{"compound": "YPd2Sb2", "space_group": "P4/nmm", "system": "(100) face, 6.7 Å film", "method": "DFT (PBEsol)", "work function Φ [eV]": 4.0}
{"compound": "W (tungsten)", "system": "(110) face, 8.9 Å film", "method": "DFT (r2SCAN)", "work function Φ [eV]": 4.9, "expt.": "work function = 5.1 eV (single crystal, (110) face, photoemission)"}
{"compound": "Nb3CN2", "space_group": "Immm", "system": "(001) face, 9.5 Å film", "method": "DFT (PBE)", "work function Φ [eV]": 3.4}
{"compound": "K2Au3", "system": "(100) film, about 7 Å thick, with Cu for the outermost Au", "method": "DFT (PBEsol)", "work function Φ [eV]": 2.7}
{"compound": "NiSi", "space_group": "Pmmn", "system": "(010) surface, 6.6 Å film", "method": "DFT (LDA)", "work function Φ [eV]": 4.8, "expt.": "NiSi (Pnma): work function = 4.7 eV"}
{"compound": "CoAg", "system": "(11-20)-oriented film, about 8 Å thick, with Cu for the outermost Ag", "method": "RPBE", "work function Φ [eV]": 4.1}
{"compound": "Nb2WMo", "space_group": "Cmm2", "system": "(010) face, 9.2 Å film", "method": "DFT (PBE)", "work function Φ [eV]": 4.5}
{"compound": "HfSeTe", "system": "I_Te in a sheet, 25% I", "method": "DFT (PBE)", "remark": "doubtful", "work function Φ [eV]": 4.3}
{"compound": "Ag", "system": "(0001) film, about 14 Å thick, with Cu for the outermost Ag", "method": "DFT (PBE)", "work function Φ [eV]": 4.3}
{"compound": "BiSb3Se4Te2", "system": "Br_Se (site 4 of 4) in a sheet, 1 in 8", "method": "DFT (PBEsol)", "remark": "doubtful", "work function Φ [eV]": 4.6}
{"compound": "alpha-iron", "system": "(111) face, 12.1 Å film", "method": "DFT (PBE)", "work function Φ [eV]": 4.0, "expt.": "work function = 4.81 eV (bcc, single crystal, (111) face, photoemission)"}
{"compound": "AuCuFe2Bi2", "space_group": "P-4m2", "system": "(001) face, 22.7 Å film", "method": "DFT (PBE)", "work function Φ [eV]": 3.9}
{"compound": "TiOCl (titanium(III) oxychloride)", "space_group": "Pmmn", "system": "ultrathin sheet, 1 layer", "method": "rVV10", "work function Φ [eV]": 5.3}
{"compound": "Ni2InBi", "space_group": "Pmn21", "system": "(100) face, 8.0 Å film", "method": "DFT (PBEsol)", "work function Φ [eV]": 4.3}
{"compound": "RuTiO4", "space_group": "Cmmm", "system": "(010) face, 6.7 Å film", "method": "DFT (PBE)", "work function Φ [eV]": 5.8}
{"compound": "KZnBi", "space_group": "P4/nmm", "system": "(100) face, 9.4 Å film", "method": "DFT (LDA)", "work function Φ [eV]": 3.3}
{"compound": "Mo (molybdenum)", "system": "(001) face, 7.9 Å film", "method": "DFT (PBE)", "work function Φ [eV]": 3.9, "expt.": "work function = 4.53 eV (bcc, single crystal, (001) face)"}
{"compound": "Sc2Pt3Si2", "space_group": "Pbam", "system": "(010) face, 13.1 Å film", "method": "vdW-DF-cx", "work function Φ [eV]": 3.5}
{"compound": "rock-salt lanthanum monoselenide", "space_group": "Fm-3m", "system": "(110) face, 10.6 Å film", "method": "DFT (PBE)", "work function Φ [eV]": 2.4}
{"compound": "YIn3", "system": "(111)-oriented film, about 10 Å thick, with Mg for the outermost In", "method": "DFT (PBE)", "work function Φ [eV]": 3.5}
{"compound": "Ag2Ni3Sn2", "space_group": "C2/m", "system": "(001) surface, 5.0 Å film", "method": "DFT (PBEsol)", "work function Φ [eV]": 4.5}
{"compound": "CoFe", "space_group": "P21/m", "system": "(010) surface, 8.0 Å film", "method": "DFT (PBE)", "work function Φ [eV]": 4.8}
{"compound": "TiGeSi", "space_group": "C2/c", "system": "(001) face, 10.7 Å film", "method": "DFT (PBEsol)", "work function Φ [eV]": 3.9}
{"compound": "PdNiSi2", "space_group": "Pmc21", "system": "(010) face, 11.9 Å film", "method": "AM05", "work function Φ [eV]": 4.2}
{"compound": "Zn3SiSe", "space_group": "P3m1", "system": "ultrathin sheet, 3 layers", "method": "r2SCAN+rVV10", "remark": "doubtful", "work function Φ [eV]": 4.8}
{"compound": "rock-salt nickel oxide", "system": "(110) face, 7.2 Å film", "method": "rev-vdW-DF2", "remark": "doubtful", "work function Φ [eV]": 5.2, "expt.": "NiO (Fm-3m): work function = 6.3 eV (photoemission spectroscopy)"}
{"compound": "Co3Pd4", "space_group": "C2/m", "system": "(100) face, 5.2 Å film", "method": "DFT (LDA)", "work function Φ [eV]": 5.1}
{"compound": "HfZrSe2Te2", "space_group": "Pm", "system": "ultrathin sheet, 1 layer", "method": "PBE+D3(BJ)", "work function Φ [eV]": 4.8}
{"compound": "half-Heusler YAuPb", "system": "(110) face, 7.1 Å film", "method": "DFT (r2SCAN)", "work function Φ [eV]": 4.1}
{"compound": "Sn2S2SeTe", "space_group": "Cm", "system": "ultrathin sheet, 1 layer", "method": "DFT (LDA)", "remark": "doubtful", "work function Φ [eV]": 5.6}
{"compound": "B20 manganese monosilicide", "system": "(001) face, 8.9 Å film", "method": "r2SCAN+rVV10", "remark": "doubtful", "work function Φ [eV]": 4.5}
{"compound": "trigonal dititanium carbide", "space_group": "R-3m", "system": "(11-20) face, 6.1 Å film", "method": "PBE+rVV10L", "work function Φ [eV]": 3.2}